Computed values

A complex of Cl replacing C and N replacing C in 4H-carborundum (4H polytype, charge +1, spin 1/2, on the hexagonal site of C and the hexagonal site of C, about C1 symmetry, nucleus: C with 4 Si at 1.87 to 1.90 Å, 4.41 Å from the atom with the most spin) was studied in HSE06, where its A_iso(¹³C) equals 23.5 MHz, its axial component b of the carbon-13 hyperfine tensor (A∥ = a + 2b) equals 1.42 MHz, its local spin population from Voronoi analysis equals 0.015 electrons, its integrated s spin density inside the atomic PAW sphere equals 0.003 electrons and its p-projected spin magnetization within the atom's PAW sphere equals 0.007 electrons. Li on C's site in C (Fd-3m) (charge -1, spin 1, about Cs symmetry, nucleus: C with 3 C at 1.49 Å and 1 Li at 1.81 Å, with the most spin, mean of 2 alike) was studied in PBEsol on HSE06 geometries, where its A_iso(¹³C) equals 45.7 MHz, its axial component b of the carbon-13 hyperfine tensor (A∥ = a + 2b) equals 23.4 MHz and its local spin population from Voronoi analysis equals 0.389 electrons.